Calculated properties

At the r2SCAN level, SrHCl (strontium hydride chloride) (P4/nmm) shows an enthalpy of formation of -1.82 eV per atom.
At the r2SCAN level, NaBiTi2O6 (sodium bismuth titanate) (R3) shows an enthalpy of formation of -2.64 eV per atom.
According to r2SCAN, ZrAgZn (P4/nmm) has an enthalpy of formation of -0.12 eV per atom.
At the r2SCAN level, Ba6Pd intermetallic (Pnma) shows an enthalpy of formation of -0.22 eV per atom.
According to r2SCAN+U+rVV10, MnCrO3(SeO3) (P21) has an enthalpy of formation of -1.47 eV per atom.
At the r2SCAN level, SrIr2Al9 intermetallic (I41/amd) shows an enthalpy of formation of -0.57 eV per atom.
At the r2SCAN level, LiAcN (P4/nmm) shows an enthalpy of formation of -0.89 eV per atom.
According to PBEsol, NaTl-type ZnLi (Fd-3m) has an enthalpy of formation of -0.20 eV per atom.
According to r2SCAN, InZn2SbO6 (R3) has an enthalpy of formation of -1.68 eV per atom.
At the r2SCAN level, Tl4Bi (R-3m) shows an enthalpy of formation of 0.02 eV per atom.
At the r2SCAN level, 2H-copper aluminum oxide (P63/mmc) shows an enthalpy of formation of -2.30 eV per atom.
At the r2SCAN+rVV10 level, Ag2GeTeSe2 (Imm2) shows an enthalpy of formation of -0.15 eV per atom.
According to r2SCAN+rVV10, platinum silicide (Pt6Si5) (P21/m) has an enthalpy of formation of -0.70 eV per atom.
At the r2SCAN level, ZrNb7 (R-3m) shows an enthalpy of formation of 0.05 eV per atom.
As measured, NaAlO2 (Pna21) has a formation enthalpy of -1137.3 kJ/mol (298 K). At the r2SCAN level, alpha-NaAlO2 (R-3m) shows an enthalpy of formation of -2.79 eV per atom.
According to r2SCAN, TiNb7Ga24 intermetallic (P4/mmm) has an enthalpy of formation of -0.36 eV per atom.
According to r2SCAN, Ba4Ta2O9 (P63/m) has an enthalpy of formation of -3.23 eV per atom.
According to r2SCAN, Gd4O4Se3 (Amm2) has an enthalpy of formation of -3.04 eV per atom.
According to PBEsol, Cd8Si8Sb15Te (C2) has an enthalpy of formation of 0.10 eV per atom.
According to revTPSS, rubidium iron phosphide (RbFe2P2) (I4/mmm) has an enthalpy of formation of -0.43 eV per atom.
According to r2SCAN, yttrium zinc sulfide (Y2ZnS4) (Pnma) has an enthalpy of formation of -1.98 eV per atom.
According to r2SCAN, MgAuZn2 intermetallic (I4/mmm) has an enthalpy of formation of -0.26 eV per atom.
At the r2SCAN+rVV10 level, Hg7Cd24GaSe32 (P-43m) shows an enthalpy of formation of -0.60 eV per atom.
According to r2SCAN, HfNb2C2 (R-3m) has an enthalpy of formation of -0.79 eV per atom.